First-principles data

Ti2Pt2Cu2InAl (P-4m2) was studied in r2SCAN, where its resistivity times mean free path along worst axis equals 31.5 ×10⁻¹⁶ Ω m².

tetragonal NbRuPd<sub>2</sub> (P4/mmm, no. 123) was studied in r2SCAN, where its resistivity times mean free path along worst axis equals 15.0 ×10⁻¹⁶ Ω m².

Within r2SCAN, C14 Laves phase EuMg<sub>2</sub> is found to have a resistivity times mean free path along worst axis of 38.4 ×10⁻¹⁶ Ω m².

tetragonal HfTi<sub>2</sub>InB (P4/mmm, no. 123) was studied in r2SCAN, where its resistivity times mean free path along worst axis equals 69.2 ×10⁻¹⁶ Ω m².

orthorhombic CaScPd<sub>2</sub>Al<sub>4</sub> (Amm2, no. 38) was studied in r2SCAN, where its resistivity times mean free path along worst axis equals 16.7 ×10⁻¹⁶ Ω m².

tetragonal MnPd<sub>5</sub>Sb (P4/mmm, no. 123) was studied in r2SCAN, where its resistivity times mean free path along worst axis equals 19.0 ×10⁻¹⁶ Ω m² and its spin polarisation of current equals 43 %.

orthorhombic La<sub>3</sub>Cu<sub>2</sub>Sn<sub>7</sub> (Cmmm, no. 65) was studied in r2SCAN, where its resistivity times mean free path along worst axis equals 34.8 ×10⁻¹⁶ Ω m².

monoclinic Y<sub>6</sub>InSe<sub>5</sub> (C2/m, no. 12) was studied in r2SCAN+rVV10, where its resistivity times mean free path along worst axis equals 22.3 ×10⁻¹⁶ Ω m².

Within r2SCAN, tetragonal SrLa<sub>2</sub>Mg (P4mm, no. 99) is found to have a resistivity times mean free path along worst axis of 23.2 ×10⁻¹⁶ Ω m² and a spin polarisation of current of -26 %.

Within r2SCAN, monoclinic CaAuIn<sub>3</sub> (P2<sub>1</sub>/m, no. 11) is found to have a resistivity times mean free path along worst axis of 26.0 ×10⁻¹⁶ Ω m².

Within r2SCAN, orthorhombic Ti<sub>4</sub>NiRu<sub>3</sub> (Pmmm, no. 47) is found to have a resistivity times mean free path along worst axis of 35.0 ×10⁻¹⁶ Ω m².

tetragonal CaLaB<sub>12</sub> (P4/mmm, no. 123) was studied in r2SCAN, where its resistivity times mean free path along worst axis equals 32.1 ×10⁻¹⁶ Ω m².